hexagonal Ni2SbTe2 (P63/mmc, #194), 2D slab, 1-layer slab by r2SCAN+rVV10 => average DOS within approximately ±0.2 eV of the Fermi level 0.433 states/eV per atom
monoclinic Mo2S5Se3Ta2 (Pm, #6) by r2SCAN+rVV10 (remark: doubtful: it includes the strain energy of another functional's geometry) => formation enthalpy -1.0 eV per atom
orthorhombic ordered Ga0.5Al0.5As (Pmc21, #26), (010) slab, t_film = 13.8 Å by PBEsol => calculated VBM–CBM gap 1.2 eV
rhombohedral germanium selenide (R3m, #160) by HSE06@PBE => calculated VBM–CBM gap 0.6 eV; vs experimental value: GeSe (orthorhombic, Pnma): band gap 1.16 eV